r2SCAN with HSE06 band edges predicts that a film of ScAs on InAs(001) (remark: this method failed a lab check: a barrier's change between two contacts on one III–V crystal; this method failed a lab check: a barrier's change between two nitrides or other such compounds on Si or Ge) has an electron barrier height of -0.634 eV and a hole barrier height of 0.883 eV.
r2SCAN+rVV10 gives a WSi<sub>2</sub>(001) (I4/mmm)/SiO<sub>2</sub>(01-11) (P3<sub>2</sub>21) stack a minimum interfacial distance of 1.66 Å.
r2SCAN+rVV10 with HSE06 band edges gives Fm-3m LaN(100) on Fm-3m MgO(100) a band offset VBM(LaN) − VBM(MgO) of 2.89 eV and a band offset CBM(LaN) − CBM(MgO) of -3.16 eV.
r2SCAN meta-GGA gives the Cu-Al compound Cu<sub>2</sub>Al<sub>3</sub> [No. 164] an average volume per atom of 14.5 Å3/atom.
dielectric-dependent PBE0 predicts that amorphous Zr0.8Al0.2O1.9 on GaN (remark: a learned potential made the glass) has a calculated E<sub>g</sub> of the dielectric of 5.80 eV.
r2SCAN+rVV10 predicts that a Ta<sub>2</sub>N(0001) (P-31m)/PrMg<sub>2</sub>(111) (Fd-3m) stack has an ideal work of separation of 2.80 J/m2, a minimum interfacial distance of 2.12 Å and a work function of Ta<sub>2</sub>N minus that of PrMg<sub>2</sub> of 0.957 eV.
r2SCAN with HSE06 band edges gives a film of PdIn on InGaAs<sub>2</sub>(001) (remark: this method failed a lab check: a barrier's change between two contacts on one III–V crystal; this method failed a lab check: a barrier's change between two nitrides or other such compounds on Si or Ge) an electron barrier height of 0.0233 eV and a hole barrier height of 0.496 eV.
r2SCAN+rVV10 gives a Mg(0001) (P6<sub>3</sub>/mmc)/TaN(10-10) (P-6m2) stack, fit 3 an ideal work of separation of 1.69 J/m2, a minimum interfacial distance of 2.06 Å and a work function of Mg minus that of TaN of -1.61 eV.
r2SCAN+rVV10 gives a CaMg<sub>2</sub>N<sub>2</sub>(0001) (P-3m1)/CaSnF<sub>6</sub>(01-12) (R-3) stack an ideal work of separation of 1.12 J/m2, a minimum interfacial distance of 1.93 Å and an interface dipole Δ of -1.25 eV.
r2SCAN+rVV10 with HSE06 band edges gives Ar(100) (Fm-3m) on Cu<sub>2</sub>HgGeS<sub>4</sub>(001) (I-42m) a band offset VBM(Ar) − VBM(Cu<sub>2</sub>HgGeS<sub>4</sub>) of -5.57 eV and a band offset CBM(Ar) − CBM(Cu<sub>2</sub>HgGeS<sub>4</sub>) of 3.76 eV.
r2SCAN+rVV10 gives an IrGe<sub>4</sub>(0001) (P3<sub>1</sub>21)/SiO<sub>2</sub>(10-10) (P3<sub>2</sub>21) stack a minimum interfacial distance of 1.79 Å.
r2SCAN+rVV10 with HSE06 band edges gives AlInN<sub>2</sub>(010) (Pmc2<sub>1</sub>) [wurtzite (10-10)] on BN(100) (F-43m) a band offset VBM(AlInN<sub>2</sub>) − VBM(BN) of -0.924 eV and a band offset CBM(AlInN<sub>2</sub>) − CBM(BN) of -4.20 eV.
r2SCAN meta-GGA predicts that the (010) surface of AlOF [Pnma] has an ionization potential of 7.88 eV.
DFT (PBEsol) predicts that CrGe<sub>2</sub> (chromium germanide) [No. 139] has a shear modulus of elasticity of 128 GPa and an E-modulus of 305 GPa.
r2SCAN+rVV10 predicts that a NiSi<sub>2</sub>(110) (Fm-3m)/ZnS(110) (F-43m) stack (remark: this method failed a lab check: work of separation) has an ideal work of separation of 0.838 J/m2.
r2SCAN+rVV10 with HSE06 band edges predicts that the ZrB<sub>12</sub>(111) (Fm-3m)/HfO<sub>2</sub>(111) (Fm-3m) contact, fit 3 (remark: this method failed a lab check: a barrier's change between two metals on one substrate) has an electron barrier height of 1.75 eV and a hole barrier height of 3.68 eV.
r2SCAN+rVV10 gives PtS2 on WTe2 an interlayer binding energy of 16.3 meV/Å^2, a van der Waals gap of 3.60 Å and an interface dipole Δ of 0.209 eV.
r2SCAN meta-GGA gives IrY/amorphous HfSiO<sub>4</sub> (remark: a learned potential made the glass) a Φ<sub>m</sub> of the separated electrode of 2.74 eV and a work of separation with slabs frozen at the interface geometry of 2.24 J/m2.
r2SCAN+rVV10 predicts that a BaTe<sub>3</sub>(001) (P-42<sub>1</sub>m)/AgAlS<sub>2</sub>(101) (I-42d) stack has an ideal work of separation of 0.658 J/m2, a minimum interfacial distance of 2.60 Å and an interface dipole Δ of -0.490 eV.
r2SCAN+rVV10 with HSE06 band edges gives the CoSi<sub>2</sub>(111) (Fm-3m)/MgAl<sub>2</sub>Se<sub>4</sub>(0001) (R-3m) contact, fit 2 (remark: this method failed a lab check: a barrier's change between two metals on one substrate) an electron barrier height of 1.33 eV and a hole barrier height of 0.630 eV.
r2SCAN+rVV10 predicts that an YSb(100) (Fm-3m)/Cu(111) (Fm-3m) stack, fit 2 has an ideal work of separation of 1.85 J/m2, a minimum interfacial distance of 2.62 Å and a work function of YSb minus that of Cu of -0.840 eV.
r2SCAN meta-GGA gives Al<sub>3</sub>Hf/amorphous HfSiO<sub>4</sub> (remark: a learned potential made the glass; this method failed a lab check: effective work function on HfO₂) an eWF of 3.90 eV.
r2SCAN+rVV10 gives a Dy(0001) (P6<sub>3</sub>/mmc)/GeSe(100) (Pnma) stack a minimum interfacial distance of 2.79 Å and an interface dipole Δ of -0.325 eV.
HSE06 + spin-orbit coupling gives the Ga<sub>0.75</sub>In<sub>0.25</sub>As/In<sub>0.9375</sub>Ga<sub>0.0625</sub>As<sub>0.8125</sub>P<sub>0.1875</sub> heterojunction, (001) orientation, at the in-plane lattice constant of InP a band offset CBM(In<sub>0.9375</sub>Ga<sub>0.0625</sub>As<sub>0.8125</sub>P<sub>0.1875</sub>) − CBM(In<sub>0.25</sub>Ga<sub>0.75</sub>As) of -0.138 eV, a band offset VBM(In<sub>0.25</sub>Ga<sub>0.75</sub>As) − VBM(In<sub>0.9375</sub>Ga<sub>0.0625</sub>As<sub>0.8125</sub>P<sub>0.1875</sub>) of 0.0532 eV, a calculated E<sub>g</sub>(Ga0.75In0.25As) of 0.609 eV and a calculated E<sub>g</sub>(In<sub>0.9375</sub>Ga<sub>0.0625</sub>As<sub>0.8125</sub>P<sub>0.1875</sub>) of 0.523 eV.